DFT results

HSE06 on r²SCAN geometries gives an O atom (bonded to 4 In; 3.22 Å from the defect) at interstitial H (charge +1; as a hydroxyl; nearest metals Zn at 2.3 Å, In at 2.4 Å, In at 2.4 Å, In at 2.6 Å and In at 3.7 Å) in amorphous In-Zn-O with In:Zn = 5:1 (remark: such values missed their lab check; a learned potential made the glass) a ¹⁷O quadrupole coupling C_Q (eQV_zz/h) of 2.19 MHz.